Computed values

Ga4AlN3P2 (space group C2, #5), (100) surface, 11.5 Å film by GGA-PBEsol => computed E_g (direct) 0.525 eV
Al2BP2As (space group I-4m2) by HSE => computed band gap 1.48 eV